DFT results

Compound & Case & Method & Remark & Integrated IR intensity of a single line as high as the loss peak, per cell [km/mol] \\
\hline
(0001) surface of β-Si$_{3}$N$_{4}$ bearing 6.0 NH$_{2}$ and 6.0 NH per square nanometer & loss peak (mostly the scissor of NH2 bonded to Si) in the infrared difference spectrum (after less before, reacting groups only, field normal to the surface, 20 cm-1 line width) of the step N-H* + Hf(OMe)4 → N-Hf(OMe)3* + MeOH, 1.5 nm² cell & r2SCAN+rVV10 & not checked against measurements; the product may have lower forms & 90 \\
dimerized Ge(100)-(2×1) slab with one Ge–OH and one Ge–H bond per dimer (all Ge–OH on the same side of the row) & loss peak (mostly the O-H stretch of OH bonded to Ge) in the infrared difference spectrum (after less before, reacting groups only, field normal to the surface, 20 cm-1 line width) of the step O-H* + Hf(NEtMe)4 → O-Hf(NEtMe)3* + HNEtMe, 1.3 nm² cell & r2SCAN+rVV10 & not checked against measurements; this method's intensities are noisy on Si and Ge, and weak ones by twofold or more; the product may have lower forms & 35 \\
otherwise clean GaN(10-10) & loss peak (mostly the N-H stretch of NH bonded to three Ga) in the infrared difference spectrum (after less before, reacting groups only, field normal to the surface, 20 cm-1 line width) of the step H* + H* → H2(g) (at two bonded surface atoms (Ga-H and N-H)), 1.3 nm² cell & r2SCAN+rVV10 & not checked against measurements; the product may have lower forms & 2.7 \\
a-SiO$_{2}$ (4.1 OH/nm²) & loss peak (mostly the Si-H stretch of SiH bonded to two Cl and O) in the infrared difference spectrum (after less before, reacting groups only, field normal to the surface, 20 cm-1 line width) of the step O-SiHCl2* + H2O → O-SiHCl(OH)* + HCl (earlier: SiHCl3 binds at O-H and loses Cl as HCl), 1.5 nm² cell & r2SCAN+rVV10 & not checked against measurements; one small patch, and a learned potential made the glass; the product may have lower forms & 2.6 \\